DFT results

* gaseous [Mo(OEt)4]2: ωB97M-V//PBE0-D3(BJ) (remark: a ground state's spin is unsure) energy of the broken-symmetry singlet relative to the quintet 17.8 kJ/mol